trigonal AlInSb2(11-20) surface (P3m1) (slab thickness = 4.5 Å) was studied in DFT-PBE, where its ⟨d_NN⟩ equals 2.690 Å, its film thickness measured between the outermost atomic centers equals 3.047 Å and its shortest interatomic distance d_min equals 2.649 Å.
Within DFT-PBEsol, tetragonal NbZrHfN3(1 1 0) surface (I4mm) (slab thickness = 8.9 Å) is found to have a ⟨d_NN⟩ of 2.171 Å, a film thickness measured between the outermost atomic centers of 7.144 Å and a shortest interatomic distance d_min of 2.106 Å.